{"compound": "Li2AgSb", "space_group": "F-43m", "method": "hybrid DFT (HSE06)", "calculated smallest valence-to-conduction band separation at the same k-point [eV]": 0.90}
{"compound": "cubic Zr-Co-Bi compound ZrCoBi", "space_group": "F4̄3m, #216", "method": "PET-OMAD, quasi-harmonic to first order (on a structure that the potential relaxed and DFT didn't)", "orientationally averaged coefficient of linear thermal expansion α at 300 K from a machine-learned interatomic potential [×10⁻⁶ K⁻¹]": 9.2, "linear thermal expansivity α averaged over 300–1000 K with a machine-learned force field [×10⁻⁶ K⁻¹]": 9.6, "thermodynamic Grüneisen parameter at 300 K computed with a machine-learned interatomic potential": 1.71, "MLIP-predicted coefficient of thermal expansion αa at 300 K [×10⁻⁶ K⁻¹]": 9.2, "MLIP-predicted axial thermal expansion coefficient αb at 300 K [×10⁻⁶ K⁻¹]": 9.2, "thermal expansion coefficient along the c axis at 300 K from a machine-learned potential [×10⁻⁶ K⁻¹]": 9.2}
{"compound": "tetragonal copper iron gallium telluride (CuFe₂GaTe₄)", "space_group": "I4̄2m, #121", "method": "hybrid DFT (HSE06)", "calculated smallest valence-to-conduction band separation at the same k-point [eV]": 1.79}
{"compound": "HgGa2Se4", "space_group": "I-42m", "expt.": "HgGa2Se4 (defect chalcopyrite, I-4): density = 6.18 g/cm³", "method": "r²SCAN+rVV10", "ρ [g/cc]": 6.16, "crystal binding energy relative to isolated atoms [eV/atom]": 3.10}
{"compound": "hexagonal cesium gold oxide (Cs₃AuO)", "space_group": "P6₃/mmc, #194", "method": "r²SCAN+rVV10", "calculated smallest valence-to-conduction band separation at the same k-point [eV]": 1.65}
{"compound": "YTe7", "space_group": "Pm-3m", "method": "DFT (r2SCAN)", "width of the hyperbolic energy window [eV]": 0.00, "minimum ħω_p over polarizations [eV]": 8.63}
{"compound": "tarbuttite (Zn₂(PO₄)(OH))", "expt.": "density = 4.15 g/cm³ (tarbuttite)", "method": "DFT (r2SCAN)", "ρ [g/cc]": 4.15, "energy relative to the most stable decomposition products [meV per atom]": -17, "crystal binding energy relative to isolated atoms [eV/atom]": 4.46}
{"compound": "tetragonal Pt-Be compound PtBe₂", "space_group": "I4/mmm, #139", "method": "DFT (PBEsol)", "volume per atom [Å³/atom]": 10.3}
{"compound": "Cd2SnSiP4", "space_group": "I-4", "method": "r²SCAN+rVV10", "calculated Kane energy at the minimum direct band gap [eV]": 3.86, "calculated energy of the absorption threshold above the fundamental gap [eV]": 0.11}
{"compound": "orthorhombic thallium telluride (Tl₂Te₃)", "space_group": "Cmcm, #63", "expt.": "Tl2Te3 (monoclinic, Cc): density = 7.988 g/cm³ (X-ray density, X-ray diffraction)", "method": "DFT (r2SCAN)", "ρ [g/cc]": 7.05, "crystal binding energy relative to isolated atoms [eV/atom]": 2.39}
{"compound": "ScNi2Al", "space_group": "Fm-3m", "method": "DFT (r2SCAN)", "ρ [g/cc]": 5.80, "energy relative to the most stable decomposition products [meV per atom]": -5, "crystal binding energy relative to isolated atoms [eV/atom]": 4.85, "total DOS at the Fermi energy [per eV per atom]": 0.54}
{"compound": "Ti₂CdC MAX phase", "method": "DFT (r2SCAN)", "α_sol (flat surface) [%]": 48, "−ε′/ε″ (633 nm)": 0.00, "R(633 nm) [%]": 47, "reflectivity difference ΔR between polarisations at λ = 633 nm [points]": 2, "intermediate principal plasma energy normalized to the largest": 1, "T_vis (daylight, 10 nm thick film) [%]": 34}
{"compound": "orthorhombic Cs₂TeS₂", "space_group": "Cmc2₁, #36", "method": "hybrid DFT (HSE06)", "calculated smallest valence-to-conduction band separation at the same k-point [eV]": 2.10, "calculated Eg (with SOC) [eV]": 2.06}
{"compound": "orthorhombic rubidium yttrium copper selenide (RbY₂CuSe₄)", "space_group": "Cmcm, #63", "method": "r²SCAN+rVV10", "formation enthalpy [eV/atom]": -1.76}
{"compound": "tetragonal molybdenum rhenium boride (MoRe₂B₂)", "space_group": "P4/mbm, #127", "method": "DFT (r2SCAN)", "volume per atom [Å³/atom]": 11.1}
{"compound": "orthorhombic Rb₂LiPO₄", "space_group": "Cmc2₁, #36", "method": "DFT (r2SCAN)", "formation enthalpy [eV/atom]": -2.46}